Calculated properties

| Crystal | Functional | Remark | Result |
|---|---|---|---|
| K₀.₅Ag₀.₅Ta₀.₇₅Nb₀.₂₅O₃/LaSc₀.₇₅In₀.₂₅O₃ interface (substrate: LaSc₀.₇₅In₀.₂₅O₃(001)) | a dielectric-dependent hybrid + SOC | this method failed a lab check: barrier for electrons | CBM of LaSc₀.₇₅In₀.₂₅O₃ relative to K₀.₅Ag₀.₅Ta₀.₇₅Nb₀.₂₅O₃ 2.902 eV |
| SrSnO₃/YScO₃ interface (substrate: YScO₃(001)) | a dielectric-dependent hybrid + SOC | this method failed a lab check: barrier for electrons | CBM of YScO₃ relative to SrSnO₃ 3.032 eV |
| InP/ZnSTe (Te content 81.25%) interface (substrate: InP(110)) | HSE06 + SOC | this method failed a lab check: barrier for electrons | CBM of ZnS₀.₁₈₇₅Te₀.₈₁₂₅ relative to InP 0.796 eV |
| InAlAs (In content 93.75%)/In₀.₉₃₇₅Al₀.₀₆₂₅As₀.₆₂₅P₀.₃₇₅ interface (substrate: InAs₀.₅₆₂₅P₀.₄₃₇₅(001)) | HSE06 + SOC | - | CBM of In₀.₉₃₇₅Al₀.₀₆₂₅As₀.₆₂₅P₀.₃₇₅ relative to In₀.₉₃₇₅Al₀.₀₆₂₅As 0.171 eV; VBM of In₀.₉₃₇₅Al₀.₀₆₂₅As relative to In₀.₉₃₇₅Al₀.₀₆₂₅As₀.₆₂₅P₀.₃₇₅ 0.174 eV; calculated band gap Eg of In₀.₉₃₇₅Al₀.₀₆₂₅As 0.447 eV; calculated band gap Eg of In₀.₉₃₇₅Al₀.₀₆₂₅As₀.₆₂₅P₀.₃₇₅ 0.792 eV |
| SiGe (Ge content 75%)/SiGe (Ge content 40.625%) interface (substrate: Si₀.₂₅Ge₀.₇₅(001)) | HSE06 + SOC | - | CBM of Si₀.₅₉₃₇₅Ge₀.₄₀₆₂₅ relative to Si₀.₂₅Ge₀.₇₅ -0.355 eV; VBM of Si₀.₂₅Ge₀.₇₅ relative to Si₀.₅₉₃₇₅Ge₀.₄₀₆₂₅ 0.203 eV; calculated band gap Eg of Si₀.₂₅Ge₀.₇₅ 0.925 eV; calculated band gap Eg of Si₀.₅₉₃₇₅Ge₀.₄₀₆₂₅ 0.772 eV |
| AlGaN (Al content 6.25%)/AlGaN (Al content 75%) interface (substrate: AlN(0001)) | HSE06 + SOC | - | CBM of Al₀.₇₅Ga₀.₂₅N relative to Al₀.₀₆₂₅Ga₀.₉₃₇₅N 0.876 eV; calculated band gap Eg of Al₀.₀₆₂₅Ga₀.₉₃₇₅N 3.453 eV; calculated band gap Eg of Al₀.₇₅Ga₀.₂₅N 5.042 eV |
| Y0.5Bi0.5ScO3/K0.5Na0.5NbO3 on K0.5Na0.5NbO3(001) | a dielectric-dependent hybrid + SOC | this method failed a lab check: barrier for electrons | CBM of K₀.₅Na₀.₅NbO₃ relative to Y₀.₅Bi₀.₅ScO₃ -2.140 eV |
| Al0.625Ga0.375As0.875P0.125/GaAs0.3125P0.4375Sb0.25 on GaAs(001) | HSE06 + SOC | - | CBM of GaAs₀.₃₁₂₅P₀.₄₃₇₅Sb₀.₂₅ relative to Al₀.₆₂₅Ga₀.₃₇₅As₀.₈₇₅P₀.₁₂₅ 0.031 eV; VBM of Al₀.₆₂₅Ga₀.₃₇₅As₀.₈₇₅P₀.₁₂₅ relative to GaAs₀.₃₁₂₅P₀.₄₃₇₅Sb₀.₂₅ -0.571 eV; calculated band gap Eg of Al₀.₆₂₅Ga₀.₃₇₅As₀.₈₇₅P₀.₁₂₅ 1.949 eV; calculated band gap Eg of GaAs₀.₃₁₂₅P₀.₄₃₇₅Sb₀.₂₅ 1.409 eV |
| SiGe (Ge content 31.25%)/Si interface (substrate: Si(110)) | HSE06 + SOC | - | CBM of Si relative to Si₀.₆₈₇₅Ge₀.₃₁₂₅ -0.066 eV; VBM of Si₀.₆₈₇₅Ge₀.₃₁₂₅ relative to Si 0.341 eV; calculated band gap Eg of Si₀.₆₈₇₅Ge₀.₃₁₂₅ 0.848 eV; calculated band gap Eg of Si 1.123 eV |
| HgMgS (Hg content 56.25%)/HgMgS (Hg content 25%) interface (substrate: Hg₀.₂₅Mg₀.₇₅S(001)) | HSE06 + SOC | - | CBM of Hg₀.₂₅Mg₀.₇₅S relative to Hg₀.₅₆₂₅Mg₀.₄₃₇₅S 0.663 eV; VBM of Hg₀.₅₆₂₅Mg₀.₄₃₇₅S relative to Hg₀.₂₅Mg₀.₇₅S 0.454 eV; calculated band gap Eg of Hg₀.₅₆₂₅Mg₀.₄₃₇₅S 1.778 eV; calculated band gap Eg of Hg₀.₂₅Mg₀.₇₅S 2.896 eV |
| PbZrO3/PbHfO3 on PbZrO3(001) | a dielectric-dependent hybrid + SOC | this method failed a lab check: barrier for electrons | CBM of PbHfO₃ relative to PbZrO₃ -0.149 eV |
| SiSn (Sn content 9.375%)/Ge interface (substrate: Si₀.₂₅Ge₀.₇₅(001)) | HSE06 + SOC | - | CBM of Ge relative to Si₀.₉₀₆₂₅Sn₀.₀₉₃₇₅ 0.540 eV; VBM of Si₀.₉₀₆₂₅Sn₀.₀₉₃₇₅ relative to Ge -0.543 eV; calculated band gap Eg of Ge 0.704 eV |
| MgZnO (Mg content 25%)/ZnO interface (substrate: In₀.₃₁₂₅Ga₀.₆₈₇₅N(0001)) | HSE06 + SOC | - | CBM of ZnO relative to Mg₀.₂₅Zn₀.₇₅O -0.361 eV; calculated band gap Eg of Mg₀.₂₅Zn₀.₇₅O 3.040 eV; calculated band gap Eg of ZnO 2.476 eV |
| In₀.₁₂₅Al₀.₁₂₅Ga₀.₇₅As/GaAs interface (substrate: GaAs(001)) | HSE06 + SOC | - | CBM of GaAs relative to In₀.₁₂₅Al₀.₁₂₅Ga₀.₇₅As 0.034 eV; VBM of In₀.₁₂₅Al₀.₁₂₅Ga₀.₇₅As relative to GaAs -0.009 eV; calculated band gap Eg of In₀.₁₂₅Al₀.₁₂₅Ga₀.₇₅As 1.280 eV; calculated band gap Eg of GaAs 1.304 eV |
| YScO₃/BiAl₀.₇₅Y₀.₂₅O₃ interface (substrate: SrTiO₃(001)) | a dielectric-dependent hybrid + SOC | this method failed a lab check: barrier for electrons | CBM of BiAl₀.₇₅Y₀.₂₅O₃ relative to YScO₃ -2.721 eV |
| GaSb/In₀.₃₁₂₅Al₀.₆₈₇₅As₀.₃₁₂₅Sb₀.₆₈₇₅ interface (substrate: GaSb(001)) | HSE06 + SOC | - | CBM of In₀.₃₁₂₅Al₀.₆₈₇₅As₀.₃₁₂₅Sb₀.₆₈₇₅ relative to GaSb 0.322 eV; VBM of GaSb relative to In₀.₃₁₂₅Al₀.₆₈₇₅As₀.₃₁₂₅Sb₀.₆₈₇₅ 0.427 eV; calculated band gap Eg of GaSb 0.589 eV; calculated band gap Eg of In₀.₃₁₂₅Al₀.₆₈₇₅As₀.₃₁₂₅Sb₀.₆₈₇₅ 1.338 eV |
| AlGaAs (Al content 81.25%)/AlGaAs (Al content 43.75%) interface (substrate: GaAs(001)) | HSE06 + SOC | - | CBM of Al₀.₄₃₇₅Ga₀.₅₆₂₅As relative to Al₀.₈₁₂₅Ga₀.₁₈₇₅As 0.170 eV; VBM of Al₀.₈₁₂₅Ga₀.₁₈₇₅As relative to Al₀.₄₃₇₅Ga₀.₅₆₂₅As -0.222 eV; calculated band gap Eg of Al₀.₈₁₂₅Ga₀.₁₈₇₅As 1.967 eV; calculated band gap Eg of Al₀.₄₃₇₅Ga₀.₅₆₂₅As 1.916 eV |
| BaZr₀.₇₅Ti₀.₂₅O₃/YScO₃ interface (substrate: PrScO₃(001)) | a dielectric-dependent hybrid + SOC | this method failed a lab check: barrier for electrons | CBM of YScO₃ relative to BaZr₀.₇₅Ti₀.₂₅O₃ 2.097 eV |
| KTaO₃/NaTa₀.₇₅Sb₀.₂₅O₃ interface (substrate: SrTiO₃(001)) | a dielectric-dependent hybrid + SOC | this method failed a lab check: barrier for electrons | CBM of NaTa₀.₇₅Sb₀.₂₅O₃ relative to KTaO₃ 0.620 eV |
| SrTiO₃/BaTiO₃ interface (substrate: BaTiO₃(001)) | a dielectric-dependent hybrid + SOC | this method failed a lab check: barrier for electrons | CBM of BaTiO₃ relative to SrTiO₃ -0.163 eV |
| CdMgS (Cd content 75%)/HgCdS (Hg content 18.75%) interface (substrate: InP(110)) | HSE06 + SOC | - | CBM of Hg₀.₁₈₇₅Cd₀.₈₁₂₅S relative to Cd₀.₇₅Mg₀.₂₅S -0.500 eV; VBM of Cd₀.₇₅Mg₀.₂₅S relative to Hg₀.₁₈₇₅Cd₀.₈₁₂₅S -0.268 eV; calculated band gap Eg of Cd₀.₇₅Mg₀.₂₅S 2.492 eV; calculated band gap Eg of Hg₀.₁₈₇₅Cd₀.₈₁₂₅S 1.725 eV |
| In0.3125Ga0.6875As/GaAs on GaAs(001) | HSE06 + SOC | - | CBM of GaAs relative to In₀.₃₁₂₅Ga₀.₆₈₇₅As 0.288 eV; VBM of In₀.₃₁₂₅Ga₀.₆₈₇₅As relative to GaAs 0.138 eV; calculated band gap Eg of In₀.₃₁₂₅Ga₀.₆₈₇₅As 0.878 eV; calculated band gap Eg of GaAs 1.304 eV |
| YInO3/PbHfO3 on NdScO3(001) | a dielectric-dependent hybrid + SOC | this method failed a lab check: barrier for electrons | CBM of PbHfO₃ relative to YInO₃ -1.175 eV |
| InGaAs (In content 31.25%)/In₀.₃₁₂₅Al₀.₅Ga₀.₁₈₇₅As₀.₃₇₅P₀.₆₂₅ interface (substrate: GaAs(001)) | HSE06 + SOC | - | CBM of In₀.₃₁₂₅Al₀.₅Ga₀.₁₈₇₅As₀.₃₇₅P₀.₆₂₅ relative to In₀.₃₁₂₅Ga₀.₆₈₇₅As 0.507 eV; VBM of In₀.₃₁₂₅Ga₀.₆₈₇₅As relative to In₀.₃₁₂₅Al₀.₅Ga₀.₁₈₇₅As₀.₃₇₅P₀.₆₂₅ 0.669 eV; calculated band gap Eg of In₀.₃₁₂₅Ga₀.₆₈₇₅As 0.878 eV; calculated band gap Eg of In₀.₃₁₂₅Al₀.₅Ga₀.₁₈₇₅As₀.₃₇₅P₀.₆₂₅ 2.054 eV |
| AlGaN (Al content 43.75%)/AlGaN (Al content 56.25%) interface (substrate: GaN(0001)) | HSE06 + SOC | - | CBM of Al₀.₅₆₂₅Ga₀.₄₃₇₅N relative to Al₀.₄₃₇₅Ga₀.₅₆₂₅N 0.166 eV; calculated band gap Eg of Al₀.₄₃₇₅Ga₀.₅₆₂₅N 4.003 eV; calculated band gap Eg of Al₀.₅₆₂₅Ga₀.₄₃₇₅N 4.217 eV |
| In0.375Ga0.625P/In0.125Ga0.875As0.4375P0.5625 on In0.375Ga0.625P(001) | HSE06 + SOC | - | CBM of In₀.₁₂₅Ga₀.₈₇₅As₀.₄₃₇₅P₀.₅₆₂₅ relative to In₀.₃₇₅Ga₀.₆₂₅P -0.042 eV; VBM of In₀.₃₇₅Ga₀.₆₂₅P relative to In₀.₁₂₅Ga₀.₈₇₅As₀.₄₃₇₅P₀.₅₆₂₅ -0.239 eV; calculated band gap Eg of In₀.₃₇₅Ga₀.₆₂₅P 2.057 eV; calculated band gap Eg of In₀.₁₂₅Ga₀.₈₇₅As₀.₄₃₇₅P₀.₅₆₂₅ 1.777 eV |
| AlAsSb (Sb content 62.5%)/InAsSb (Sb content 43.75%) interface (substrate: GaSb(001)) | HSE06 + SOC | a layer has next to no gap | CBM of InAs₀.₅₆₂₅Sb₀.₄₃₇₅ relative to AlAs₀.₃₇₅Sb₀.₆₂₅ -0.910 eV; VBM of AlAs₀.₃₇₅Sb₀.₆₂₅ relative to InAs₀.₅₆₂₅Sb₀.₄₃₇₅ -0.378 eV; calculated band gap Eg of AlAs₀.₃₇₅Sb₀.₆₂₅ 1.326 eV; calculated band gap Eg of InAs₀.₅₆₂₅Sb₀.₄₃₇₅ 0.039 eV |
| InAlAs (In content 56.25%)/InAlP (In content 87.5%) interface (substrate: InP(001)) | HSE06 + SOC | - | CBM of In₀.₈₇₅Al₀.₁₂₅P relative to In₀.₅₆₂₅Al₀.₄₃₇₅As 0.027 eV; VBM of In₀.₅₆₂₅Al₀.₄₃₇₅As relative to In₀.₈₇₅Al₀.₁₂₅P 0.253 eV; calculated band gap Eg of In₀.₅₆₂₅Al₀.₄₃₇₅As 1.293 eV; calculated band gap Eg of In₀.₈₇₅Al₀.₁₂₅P 1.573 eV |
| AlAsP (P content 75%)/Al₀.₅Ga₀.₅As₀.₇₅P₀.₂₅ interface (substrate: GaAs(110)) | HSE06 + SOC | - | CBM of Al₀.₅Ga₀.₅As₀.₇₅P₀.₂₅ relative to AlAs₀.₂₅P₀.₇₅ 0.413 eV; VBM of AlAs₀.₂₅P₀.₇₅ relative to Al₀.₅Ga₀.₅As₀.₇₅P₀.₂₅ -0.433 eV; calculated band gap Eg of AlAs₀.₂₅P₀.₇₅ 1.983 eV; calculated band gap Eg of Al₀.₅Ga₀.₅As₀.₇₅P₀.₂₅ 1.962 eV |
| LaAlO₃/CaTiO₃ interface (substrate: LSAT(001)) | a dielectric-dependent hybrid + SOC | this method failed a lab check: barrier for electrons | CBM of CaTiO₃ relative to LaAlO₃ -1.472 eV |
| ZnCdS (Zn content 31.25%)/Ge interface (substrate: Ge(110)) | HSE06 + SOC | this method failed a lab check: barrier for electrons | CBM of Ge relative to Zn₀.₃₁₂₅Cd₀.₆₈₇₅S 0.318 eV |
| In0.75Ga0.25P/AlP0.875Sb0.125 on GaAs(110) | HSE06 + SOC | - | CBM of AlP₀.₈₇₅Sb₀.₁₂₅ relative to In₀.₇₅Ga₀.₂₅P -0.113 eV; VBM of In₀.₇₅Ga₀.₂₅P relative to AlP₀.₈₇₅Sb₀.₁₂₅ 0.175 eV; calculated band gap Eg of In₀.₇₅Ga₀.₂₅P 1.621 eV; calculated band gap Eg of AlP₀.₈₇₅Sb₀.₁₂₅ 1.683 eV |